First-principles data

ordered Hg$_{0.75}$Zn$_{0.25}$S in P$\bar{4}$3m / r²SCAN / electron-phonon coupling strength calculated with r2SCAN at a hole concentration of 0.05 per atom 0.16 / r2SCAN logarithmically averaged phonon energy ħω_log at a doping of 0.05 holes per atom 6.9 meV / superconducting T$_{c}$ from an anisotropic r2SCAN calculation at a hole concentration of 0.05 per atom 0.0 K / superconducting critical temperature T$_{c}$ at a hole concentration of 0.05 per atom in r2SCAN 0.0 K